First-principles data

crystal, system, theory, remark, result
an O vacancy with added 2 H near the interface of amorphous SiO2 on amorphous InGaZnO4, 0.3 Å into the amorphous SiO2 from interface 1, TASK, one site in one model; one charge is only metastable; the same calculation in HSE06 missed its lab check, transition level above valence band of amorphous InGaZnO4 (+2/+1) 5.03 eV; transition level above valence band of amorphous InGaZnO4 (+2/0) 2.49 eV; transition level above valence band of amorphous InGaZnO4 (+1/0) -0.05 eV
O vacancy with added N near the amorphous Al₂O₃/amorphous InGaZnO₄ interface, at a depth of 0.2 Å in amorphous InGaZnO₄ from interface 1, hybrid DFT (HSE06), one site in one model; a metastable level; the glass itself may hold the carrier; this method missed its lab check, transition level above valence band of amorphous InGaZnO4 (+1/0) 2.02 eV; transition level above valence band of amorphous InGaZnO4 (0/-1) 2.21 eV